Simulation summary

Within r2SCAN with the gap of HSE06, with independent particles, AlSiTe (space group R-3m) is found to have a k$_{film}$(193 nm) of 2.80 and a film n at 193 nm of 1.30. Within r2SCAN with the gap of HSE06, with independent particles, Ca$_{2}$HfO$_{4}$ (space group Pbam) is found to have a k$_{film}$(193 nm) of 0.10 and a film n at 193 nm of 2.44. Within r2SCAN+rVV10, with independent particles, Ca$_{3}$Pt$_{2}$Bi$_{3}$ (space group Cmcm) is found to have a k$_{film}$(193 nm) of 2.00, a film n at 193 nm of 1.54 and a thickness for OD 3 at 193 nm of 54 nm. Within r2SCAN, with independent particles, Heusler Co2FeGe (space group Fm-3m) is found to have a k$_{film}$(193 nm) of 2.04 and a film n at 193 nm of 2.20. Within r2SCAN+rVV10, with independent particles, In$_{2}$Pb$_{3}$Bi$_{2}$ (space group Pnnm) is found to have a k$_{film}$(193 nm) of 1.86, a film n at 193 nm of 0.53 and a thickness for OD 3 at 193 nm of 63 nm. IrAl3 (space group P63/mmc) was studied in r2SCAN, with independent particles, where its k$_{film}$(193 nm) equals 2.98, its film n at 193 nm equals 2.32 and its thickness for OD 3 at 193 nm equals 34 nm. Ag$_{3}$Ge (space group I4/mmm) was studied in r2SCAN, with independent particles, where its k$_{film}$(193 nm) equals 1.68 and its film n at 193 nm equals 1.12. L21 Fe$_{2}$TiSi was studied in r2SCAN+rVV10 with the gap of HSE06, with independent particles, where its k$_{film}$(193 nm) equals 3.15 and its film n at 193 nm equals 1.79. Within r2SCAN with the gap of HSE06, with independent particles, Ba$_{2}$CuO$_{2}$I (space group P2$_{1}$/m) is found to have a k$_{film}$(193 nm) of 0.48 and a film n at 193 nm of 2.23. Within r2SCAN+rVV10 with the gap of HSE06, with independent particles, In$_{3}$AlSb$_{4}$ (space group P-43m) is found to have a k$_{film}$(193 nm) of 2.28 and a film n at 193 nm of 0.84. Cu$_{13}$Si$_{2}$ (space group P-1) was studied in r2SCAN+rVV10, with independent particles, where its k$_{film}$(193 nm) equals 1.86 and its film n at 193 nm equals 1.48. Ga$_{4}$Sb$_{3}$As (space group R3m) was studied in r2SCAN+rVV10, with independent particles, where its k$_{film}$(193 nm) equals 2.43, its film n at 193 nm equals 0.91 and its thickness for OD 3 at 193 nm equals 46 nm. Hf3SnO8 (space group P1) was studied in r2SCAN with the gap of HSE06, with independent particles, where its k$_{film}$(193 nm) equals 0.24 and its film n at 193 nm equals 2.61. Within r2SCAN+rVV10 with the gap of HSE06, with independent particles, RbCu$_{2}$TaTe$_{4}$ (space group Ama2) is found to have a k$_{film}$(193 nm) of 1.30 and a film n at 193 nm of 2.05. antifluorite Mg2Sn (space group Fm-3m) was studied in r2SCAN with the gap of HSE06, with independent particles, where its k$_{film}$(193 nm) equals 1.99 and its film n at 193 nm equals 0.40. HfTi$_{2}$N (space group Cmmm) was studied in r2SCAN, with independent particles, where its k$_{film}$(193 nm) equals 2.11, its film n at 193 nm equals 1.72 and its thickness for OD 3 at 193 nm equals 51 nm. Within r2SCAN, with independent particles, GdMnSi (space group P4/nmm) is found to have a k$_{film}$(193 nm) of 1.94, a film n at 193 nm of 1.65 and a thickness for OD 3 at 193 nm of 56 nm. Within r2SCAN, with independent particles, Ru$_{2}$Al$_{3}$ (space group P-3m1) is found to have a k$_{film}$(193 nm) of 1.59, a film n at 193 nm of 2.20 and a thickness for OD 3 at 193 nm of 66 nm. Within r2SCAN, with independent particles, Co2Ni3 (space group I4/mmm) is found to have a k$_{film}$(193 nm) of 1.76, a film n at 193 nm of 1.68 and a thickness for OD 3 at 193 nm of 61 nm. Within r2SCAN, with independent particles, YAuSi (space group P6$_{3}$/mmc) is found to have a k$_{film}$(193 nm) of 2.22, a film n at 193 nm of 1.46 and a thickness for OD 3 at 193 nm of 49 nm. Gd$_{3}$SbO$_{7}$ (space group Cmcm) was studied in r2SCAN with the gap of HSE06, with independent particles, where its k$_{film}$(193 nm) equals 0.35 and its film n at 193 nm equals 2.51. Within r2SCAN, with independent particles, PuHg8 (space group I4/mmm) is found to have a k$_{film}$(193 nm) of 1.08, a film n at 193 nm of 0.81 and a thickness for OD 3 at 193 nm of 105 nm. LaCoSb$_{2}$ (space group P4/nmm) was studied in r2SCAN, with independent particles, where its k$_{film}$(193 nm) equals 2.08, its film n at 193 nm equals 1.62 and its thickness for OD 3 at 193 nm equals 52 nm. Within r2SCAN+rVV10, with independent particles, SrMgIn$_{2}$ (space group Pnma) is found to have a k$_{film}$(193 nm) of 1.57, a film n at 193 nm of 0.59 and a thickness for OD 3 at 193 nm of 75 nm. CdSiN2 (space group I-42d) was studied in r2SCAN with the gap of HSE06, with independent particles, where its k$_{film}$(193 nm) equals 1.07 and its film n at 193 nm equals 2.67. Ba$_{2}$UAs$_{3}$ (space group C2/m) was studied in r2SCAN with the gap of HSE06, with independent particles, where its k$_{film}$(193 nm) equals 1.84 and its film n at 193 nm equals 2.07. Within r2SCAN+U with the gap of HSE06, with independent particles, SrV2O5 (space group Pmmn) is found to have a k$_{film}$(193 nm) of 0.50 and a film n at 193 nm of 2.70. SrHfO3 (space group Pnma) was studied in r2SCAN with the gap of HSE06, with independent particles, where its k$_{film}$(193 nm) equals 0.23 and its film n at 193 nm equals 2.64. Within r2SCAN+rVV10, with independent particles, Ca$_{4}$LaTe$_{5}$ (space group I4/mmm) is found to have a k$_{film}$(193 nm) of 1.91 and a film n at 193 nm of 1.95. Hf3MnCo8 (space group R3m) was studied in r2SCAN, with independent particles, where its k$_{film}$(193 nm) equals 2.16, its film n at 193 nm equals 1.38 and its thickness for OD 3 at 193 nm equals 51 nm. CaPd$_{2}$Au$_{3}$ (space group Cmmm) was studied in r2SCAN, with independent particles, where its k$_{film}$(193 nm) equals 1.55 and its film n at 193 nm equals 1.32. Li$_{3}$VCl$_{6}$ (space group C2) was studied in r2SCAN with the gap of HSE06, with independent particles, where its k$_{film}$(193 nm) equals 0.28 and its film n at 193 nm equals 2.17.